Calculated properties

LaN6Na3U2 (space group C2/m); r2SCAN meta-GGA; electron DOS effective mass 5.8 m_e; conduction-band effective DOS at 300 K 3.5e+20 cm^-3; ΔE to next CB 0.13 eV; valence-band hole effective mass 1.5 m_e; hole DOS effective mass 2.2 m_e; valence-band effective DOS at 300 K 7.9e+19 cm^-3
Sc6GaAl3 (space group P21/m); r2SCAN meta-GGA; average QTAIM charge of Sc 1.21 e; average QTAIM charge of Ga -2.06 e; average QTAIM charge of Al -1.74 e